First-principles data

B11 ZrAg (P4/nmm) (r2SCAN structure) was studied in r2SCAN with spin–orbit coupling, where its product of bulk resistivity and electron mean free path for current along a, with constant mean free path equals 12.2 ×10⁻¹⁶ Ω m², its (ρ₀λ)_c, constant mean free path equals 16.7 ×10⁻¹⁶ Ω m² and its ρλ product (constant mean free path, from the direction-averaged conductivity) equals 13.4 ×10⁻¹⁶ Ω m².
V2IrB2 (Pnnm) (r2SCAN structure, axes c < a < b) was studied in LAK, where its product of bulk resistivity and electron mean free path for current along a, with constant mean free path equals 19.9 ×10⁻¹⁶ Ω m², its resistivity–mean free path product for transport along b, constant-λ approximation equals 14.3 ×10⁻¹⁶ Ω m², its (ρ₀λ)_c, constant mean free path equals 9.82 ×10⁻¹⁶ Ω m² and its ρλ product (constant mean free path, from the direction-averaged conductivity) equals 13.5 ×10⁻¹⁶ Ω m².
Within LAK, Pd2In3 (P-3m1) (remark: not checked against measurements) is found to have a product of bulk resistivity and electron mean free path for current along a, with constant mean free path of 13.4 ×10⁻¹⁶ Ω m², a (ρ₀λ)_c, constant mean free path of 19.8 ×10⁻¹⁶ Ω m² and a ρλ averaged over directions at constant λ of 15.0 ×10⁻¹⁶ Ω m².
orthorhombic Ca3Tl5 (#63) (r2SCAN structure, axes b < a < c) was studied in HSE06 hybrid DFT, where its product of bulk resistivity and electron mean free path for current along a, with constant mean free path equals 24.9 ×10⁻¹⁶ Ω m², its resistivity–mean free path product for transport along b, constant-λ approximation equals 27.7 ×10⁻¹⁶ Ω m², its (ρ₀λ)_c, constant mean free path equals 25.0 ×10⁻¹⁶ Ω m² and its ρλ product (constant mean free path, from the direction-averaged conductivity) equals 25.8 ×10⁻¹⁶ Ω m².
Within r2SCAN meta-GGA, L12 LaPb3 (#221) (r2SCAN structure) is found to have a ρλ at constant λ of 10.6 ×10⁻¹⁶ Ω m².
orthorhombic La3B2N4 (#71) (r2SCAN structure, axes a < b < c) was studied in HSE06 hybrid DFT, where its product of bulk resistivity and electron mean free path for current along a, with constant mean free path equals 32.0 ×10⁻¹⁶ Ω m², its resistivity–mean free path product for transport along b, constant-λ approximation equals 45.0 ×10⁻¹⁶ Ω m², its (ρ₀λ)_c, constant mean free path equals 82.1 ×10⁻¹⁶ Ω m² and its ρλ product (constant mean free path, from the direction-averaged conductivity) equals 45.7 ×10⁻¹⁶ Ω m².
Pt2Mo-type VNi2 (Immm) was studied in HSE06 hybrid DFT (remark: not checked against measurements; this method has a lower state, which isn't used), where its product of bulk resistivity and electron mean free path for current along a, with constant mean free path equals 4.25 ×10⁻¹⁶ Ω m², its resistivity–mean free path product for transport along b, constant-λ approximation equals 6.63 ×10⁻¹⁶ Ω m², its (ρ₀λ)_c, constant mean free path equals 15.1 ×10⁻¹⁶ Ω m² and its ρλ averaged over directions at constant λ equals 6.63 ×10⁻¹⁶ Ω m².
Within r2SCAN meta-GGA, C14 MoBe2 (#194) (r2SCAN structure) is found to have a product of bulk resistivity and electron mean free path for current along a, with constant mean free path of 18.4 ×10⁻¹⁶ Ω m², a (ρ₀λ)_c, constant mean free path of 11.4 ×10⁻¹⁶ Ω m² and a ρλ product (constant mean free path, from the direction-averaged conductivity) of 15.3 ×10⁻¹⁶ Ω m².
Zr5Sb3P (P63/mcm) (r2SCAN structure) was studied in r2SCAN with spin–orbit coupling, where its product of bulk resistivity and electron mean free path for current along a, with constant mean free path equals 25.2 ×10⁻¹⁶ Ω m², its (ρ₀λ)_c, constant mean free path equals 15.3 ×10⁻¹⁶ Ω m² and its ρλ product (constant mean free path, from the direction-averaged conductivity) equals 20.8 ×10⁻¹⁶ Ω m².
hexagonal YNiAl (#189) (r2SCAN structure) was studied in HSE06 hybrid DFT, where its product of bulk resistivity and electron mean free path for current along a, with constant mean free path equals 16.9 ×10⁻¹⁶ Ω m², its (ρ₀λ)_c, constant mean free path equals 7.89 ×10⁻¹⁶ Ω m² and its ρλ product (constant mean free path, from the direction-averaged conductivity) equals 12.2 ×10⁻¹⁶ Ω m².
Cu2Cd Laves phase (#194) was studied in r2SCAN meta-GGA (remark: not checked against measurements), where its product of bulk resistivity and electron mean free path for current along a, with constant mean free path equals 8.94 ×10⁻¹⁶ Ω m², its (ρ₀λ)_c, constant mean free path equals 10.9 ×10⁻¹⁶ Ω m² and its ρλ averaged over directions at constant λ equals 9.49 ×10⁻¹⁶ Ω m².
CsCl-type ZrOs (r2SCAN structure) was studied in r2SCAN meta-GGA, where its ρλ at constant λ equals 19.8 ×10⁻¹⁶ Ω m².